ordered Hf$_{1.5}$Ti$_{0.5}$Ru (P4/mmm) by r²SCAN => Hf 5d projected DOS at the Fermi level (states/eV per Hf atom) 0.57, Ti 3d projected DOS at the Fermi level (states/eV per Ti atom) 1.16, Ru 4d projected DOS at the Fermi level (states/eV per Ru atom) 0.24
ordered W$_{0.25}$Mo$_{0.75}$Cr (Pmmm) by r²SCAN => W 5d projected DOS at the Fermi level (states/eV per W atom) 0.28, Mo 4d projected DOS at the Fermi level (states/eV per Mo atom) 0.36, Cr 3d projected DOS at the Fermi level (states/eV per Cr atom) 0.48
Sr$_4$AgZn (P4/mmm) by r²SCAN => Sr 4d projected DOS at the Fermi level (states/eV per Sr atom) 1.00, Ag 4d projected DOS at the Fermi level (states/eV per Ag atom) 0.035, Zn 3d projected DOS at the Fermi level (states/eV per Zn atom) 0.007
CeEuNi$_2$Sn$_4$ (Amm2) by r²SCAN => Sn 5p projected DOS at the Fermi level (states/eV per Sn atom) 0.27
Ca$_2$Zn$_4$InGe$_3$ (P$\bar{4}$m2) by r²SCAN => Ca 3d projected DOS at the Fermi level (states/eV per Ca atom) 0.18, Zn 3d projected DOS at the Fermi level (states/eV per Zn atom) 0.010, In 5s projected DOS at the Fermi level (states/eV per In atom) 0.088, In 5p projected DOS at the Fermi level (states/eV per In atom) 0.27, Ge 4s projected DOS at the Fermi level (states/eV per Ge atom) 0.028, Ge 4p projected DOS at the Fermi level (states/eV per Ge atom) 0.26
ScMgRhIn3 (Pmma) by r²SCAN => Sc 3d projected DOS at the Fermi level (states/eV per Sc atom) 0.65, Rh 4d projected DOS at the Fermi level (states/eV per Rh atom) 0.21, In 5s projected DOS at the Fermi level (states/eV per In atom) 0.020, In 5p projected DOS at the Fermi level (states/eV per In atom) 0.21
La$_4$Co$_3$O$_{10}$ (P2$_1$/c) by r2SCAN+U => La 5d projected DOS at the Fermi level (states/eV per La atom) 0.003, La 4f projected DOS at the Fermi level (states/eV per La atom) 0.003, Co 3d projected DOS at the Fermi level (states/eV per Co atom) 0.15, O 2p projected DOS at the Fermi level (states/eV per O atom) 0.064
IrS$_4$ (P2$_1$/c) by r2SCAN+rVV10 => Ir 5d projected DOS at the Fermi level (states/eV per Ir atom) 0.56, S 3p projected DOS at the Fermi level (states/eV per S atom) 0.40
Y$_2$MgIn (P4/mmm) by r²SCAN => Y 4d projected DOS at the Fermi level (states/eV per Y atom) 1.12, In 5s projected DOS at the Fermi level (states/eV per In atom) 0.007, In 5p projected DOS at the Fermi level (states/eV per In atom) 0.24
Fe$_2$Ni$_5$Pt$_4$ (C2/m) by r²SCAN => Fe 3d projected DOS at the Fermi level (states/eV per Fe atom) 0.57, Ni 3d projected DOS at the Fermi level (states/eV per Ni atom) 0.98, Pt 5d projected DOS at the Fermi level (states/eV per Pt atom) 0.53
Ni$_2$AuSi$_4$ (R$\bar{3}$m) by r²SCAN => Ni 3d projected DOS at the Fermi level (states/eV per Ni atom) 0.16, Au 5d projected DOS at the Fermi level (states/eV per Au atom) 0.089, Si 3p projected DOS at the Fermi level (states/eV per Si atom) 0.17
Cu6AgGa (P-6m2) by r²SCAN => Cu 3d projected DOS at the Fermi level (states/eV per Cu atom) 0.085, Ag 4d projected DOS at the Fermi level (states/eV per Ag atom) 0.045, Ga 4s projected DOS at the Fermi level (states/eV per Ga atom) 0.070, Ga 4p projected DOS at the Fermi level (states/eV per Ga atom) 0.42